DFT results

Q: What does transition-state theory on optB88-vdW//r2SCAN+rVV10 (no better than guessing on published processes) give for the initial uptake of SiCl4 with no inhibitor on clean p(2×2)-reconstructed Ge(100) surface with asymmetric dimers compared with amorphous SiO2 bearing 4.1 OH groups per nm² (precursor gas at 10 Pa) (remark: r2SCAN+rVV10 missed its lab check on sticking probabilities; first steps on ideal surfaces, not a film's selectivity; one patch of a glass that a learned potential made; the reference surface relaxed to a lower form; the slab has a lower form; this approach missed its lab check on selectivity; uptake on bare Ge may be too low)?
A: The log10 of the ratio of the uptake rate on bare Ge to that on SiO2 at 400 °C is 3.7.